Simulation summary

With LAK on r²SCAN geometries, we obtain for a Zn atom (bonded to 4 O and 1 H; to 4 O without the defect; 1.80 Å from the defect) at interstitial H (charge -1; as H on metal; nearest metals In at 1.8 Å, Zn at 1.8 Å, In at 3.0 Å, Zn at 3.1 Å and Zn at 3.2 Å) in In-Ga-Zn oxide (amorphous, 2:1:2 metal atomic ratio) (remark: such values missed their lab check; a learned potential made the glass; usually not the lowest form at this charge) a ⁶⁷Zn quadrupolar coupling constant C_Q of -15.1 MHz.